DFT-r2SCAN run on tetragonal strontium palladium aluminum germanide Sr2Pd3Al4Ge [P-4m2] finished: E_form = -0.67 eV per atom
r2SCAN+U run on monoclinic mercury plutonium oxide HgPuO4 [P2_1/c] finished: average Bader volume of Hg = 23.7 Å^3, average Bader volume of Pu = 14.5 Å^3, average Bader volume of O = 15.3 Å^3